Calculated properties

We ran PBEsol+DMFT on Ru3Cu4Co (Amm2) and found that its theoretical electronic band gap is 0.00 eV. As measured, SrO (Fm-3m) at ambient pressure has a band gap of 5.8 eV. We ran HSE06 hybrid DFT on CsCl-type strontium monoxide (pressurized to 15 GPa) and found that its theoretical electronic band gap is 4.28 eV. When TiSn2TaSe3S5 (Pm) is calculated with r2SCAN+D3(BJ), the theoretical electronic band gap is 0.00 eV. When Mo2SSe3 (P3m1) is calculated with HSE12, the theoretical electronic band gap is 1.38 eV. We ran SCAN+rVV10 on ZrNiSb (Cmcm) and found that its theoretical electronic band gap is 0.00 eV. When K2TaSBr5 (I4mm) is calculated with GW (G0W0@r2SCAN), the theoretical electronic band gap is 3.81 eV. When LaB4C4 (P-6m2) (biaxially strained by +1.2% in the (0001) plane) is calculated with AM05, the theoretical electronic band gap is 0.00 eV. We ran HSE06 hybrid DFT on Ag3NbS3Te (R3m) (on the lattice of Ag3VS3Te) and found that its theoretical electronic band gap is 2.28 eV. When C3H6N8O6 (P-1) (pressurized to 2 GPa) is calculated with DFT-LDA, the theoretical electronic band gap is 1.56 eV. We ran N12-SX on Li2MgNi3H9 (P-3m1) (biaxially strained by +3% in the (0001) plane) and found that its theoretical electronic band gap is 0.00 eV. When HP1-silicon(IV) sulfide (P21/c) (applied [010]–[100] shear of +3.6%) is calculated with evGW0@r2SCAN, the theoretical electronic band gap is 5.16 eV. We ran HSE06 hybrid DFT on Ba2SrSn2O7 (I4/mmm) (pressurized to 10 GPa) and found that its theoretical electronic band gap is 4.46 eV. We ran DFT (PBEsol) on MgCdRh8Zn4Si2 (I4/mmm) and found that its theoretical electronic band gap is 0.00 eV. When GaAlPAs (Pmm2) (biaxially strained by -1% in the (001) plane) is calculated with LMBJ, the theoretical electronic band gap is 1.86 eV. Experiment gives ZrS2 (P-3m1) a band gap of 1.68 eV (1T). When 1T-zirconium disulphide is calculated with r2SCAN+D3(BJ), the theoretical electronic band gap is 1.17 eV. In the lab, unstrained SrTa2O6 (orthorhombic, Pnma) shows a band gap of 4.4 eV. When strontium metatantalate (SrTa2O6) (P-31m) (+2.4% biaxial strain parallel to (10-10), zero out-of-plane strain) is calculated with r2SCANh, the theoretical electronic band gap is 5.75 eV.